DFT results

Lithium impurity atoms dissolved in pentatitanium trisilicide [#193] (element-rich limits at μ_i = μ_i(pure element) or where a vacancy formation energy reaches zero, other compounds neglected) was studied in RPBE on r2SCAN geometries (remark: the same calculation in r2SCAN missed its lab check), where its Ti-rich equilibrium activation enthalpy of diffusion via V_Ti, with its most stable site as the zero of energy equals 5.08 eV and its activation energy for Ti-vacancy-mediated diffusion at equilibrium under Si-rich conditions, referenced to the most stable site equals 3.79 eV.
Bi⁻ formation from gas-phase BiCl⁻ by chlorine atom loss was studied in ωB97M-V//ωB97X-D3(BJ) (remark: not checked against measurements), where its 0 K dissociation energy equals 3.71 eV.
A surface Ga atom (bonded to 4 O, and to S of the adsorbate; 1.7 Å below the adsorbate-free surface's top heavy atom) beside intact adsorbed H2S on clean amorphous InGaZnO4 surface (adsorbed at a surface density of 0.86 × 10¹⁴ per cm²) was studied in PBEsol ΔSCF on r2SCAN+rVV10 geometries (remark: its lab check passed, but had no case like this; one small patch, and a learned potential made the glass; at best metastable, as a reacted form is lower), where its ΔBE(Ga 2p3/2) vs. the substrate peak equals -0.12 eV.
Within r2SCAN+rVV10, HNMe2 adsorbed on bare Ti(0001) (molecular adsorbate, areal density 0.84 nm⁻²) (remark: the slab's magnetism is unchecked; the slab's magnetism is probably much exaggerated) is found to have a shortest bond from adsorbate N to surface Ti of 2.29 Å and a maximum adsorption-induced C–N bond length change of 0.023 Å.
Within r2SCAN+rVV10, GaN with the flat-layer hexagonal structure, held unbuckled (epitaxially strained to the (0001) plane of the wurtzite phase at -1% biaxial strain) is found to have a mean Bader net atomic charge on gallium of 1.71 e and a mean Bader net atomic charge on nitrogen of -1.71 e.
Within r²SCAN, an O atom (bonded to 1 In, 1 Ga and 2 Zn at 1.96 to 2.23 Å) in amorphous In-Ga-Zn oxide (In:Ga:Zn = 4:1:1) (defect-free, quenched sample 3) (remark: such values missed their lab check; a learned potential made the glass; the sign means little, as η is near 1) is found to have an oxygen-17 quadrupolar coupling C_Q of -1.97 MHz and an electric-field-gradient (EFG) asymmetry η of 0.98.
F2 on a fluorinated β-Ga2O3(010) slab with 2.9 terminal and 8.7 bridging F per square nanometre (molecular adsorbate, areal density 0.73 nm⁻²) was studied in RPBE-D3//r2SCAN+rVV10 (remark: not checked against measurements; the surface is metastable, as it has a lower form; at best metastable, as a reacted form is lower in r2SCAN+rVV10), where its adsorption energy, defined as E(adsorbate/surface) − E(surface) − E(free adsorbate) equals -0.06 eV.
Zn on Si's site in α-quartz SiO2 [P3221] (charge -1, spin 1/2, about C2 symmetry, nucleus: Si with 4 O at 1.58 to 1.63 Å, 1.58 Å from the atom with the most spin, mean of 2 alike) was studied in r2SCAN on HSE06 geometries (remark: the isotropic part lacks core polarization), where its isotropic hyperfine constant a(²⁹Si) equals 10.9 MHz and its axial component b of the ²⁹Si hyperfine tensor (A∥ = a + 2b) equals -0.65 MHz.
an O vacancy near the interface of amorphous HfO2 on amorphous In3GaZn2O8 (2.8 Å into the amorphous In3GaZn2O8 from interface 2, at a site bonded to 3 In + 1 Zn) was studied in HISS (remark: one site in one model; shallow levels aren't counted; a lower structure may be missing), where its equilibrium trap charge state with E_F at E_v of a-In3GaZn2O8 equals 2 e and its defect charge state with the Fermi level at the conduction band edge of amorphous In3GaZn2O8 equals 0.00 e.
Within HISS, H interstitial in amorphous In-Zn-O (In:Zn = 5:1) (remark: a learned potential made the glass; not checked against measurements; some of its traps are shallow in r2SCAN, and may ionise in a larger cell) is found to have a standard deviation over samples of the +1/-1 transition level, between each charge's most stable site of 0.28 eV.
Within HSE06, substitutional defect As_Se in an unsupported 1T-ZrSe2 sheet one monolayer thick (remark: a shallow level, mostly set by the cell's size; depends on the cell's size; one charge is never the lowest in HSE06 (negative U); such values missed their lab check) is found to have a (0/-1) defect level above the top of the valence band of 0.23 eV, a (0/-1) defect level below the bottom of the conduction band of 0.98 eV and an ε(0/-1) vs. vacuum of -5.95 eV.
Within HSE06, polar orthorhombic (Pca21) HfO2 with Al on 6.25% of the cation sites, Ce on 3.12% of the cation sites and compensating vacancies on 1.56% of the O sites (stress-free, one quasi-random Hf29Al2CeO63 cell) (remark: not checked against measurements) is found to have an a lattice parameter of 5.246 Å, a b lattice parameter of 5.027 Å and a cell parameter c of 5.050 Å.
the aqueous equilibrium C3H6NO2S⁻ ⇌ C3H5NO2S²⁻ + H⁺ (ligand, in any protonation state: L-cysteinate) was studied in ωB97M-V/SMD//B3LYP-D4 with 12 explicit outer waters plus a DLPNO-CCSD(T) correction found without them (remark: the method's mean absolute error on like measurements is 1.0 log units), where its acid ionization constant (pK_a) at 25 °C equals 10.9.
gaseous ZnEt(OMe) (name: ethyl(methoxo)zinc) was studied in binary-encounter-Bethe (BEB) theory on Hartree-Fock orbitals with an ωB97M-V threshold (remark: not checked against measurements), where its σ_ion (total, electron impact, 10 eV) equals 0.0869 Å², its σ_ion (total, electron impact, 12 eV) equals 0.509 Å², its σ_ion (total, electron impact, 15 eV) equals 1.56 Å², its σ_ion (total, electron impact, 20 eV) equals 4.15 Å², its σ_ion (total, electron impact, 30 eV) equals 8.10 Å² and its σ_ion (total, electron impact, 50 eV) equals 11.7 Å².
an O vacancy in amorphous Ga-Zn oxide (Ga:Zn = 1:1) (mean over sites) was studied in HSE06 (remark: a learned potential made the glass; not checked against measurements; the RPA puts such levels lower in energy), where its (+2/0) defect level below the bottom of the conduction band equals 0.42 eV, its (+2/0) charge transition level below the conduction band minimum, after any downhill hop in each charge state equals 0.20 eV and its E_C − ε(+2/0), both charge states at one site equals 0.66 eV.
Within r2SCAN+rVV10 on r2SCAN geometries, one impact of a neutral 25 eV Ar atom on clean Si(100)-p(2×2) with buckled dimers (incident along the normal, on a line that passes 1.31 Å from Si 0.7 Å below the top and 0.90 Å from Si 1.4 Å below the top, slab at 0 K) (remark: not checked against measurements; one trajectory, not a mean) is found to have an E(relaxed slab) + E(departed species at rest) − E(initial slab) − E(free projectile) of 1.30 eV.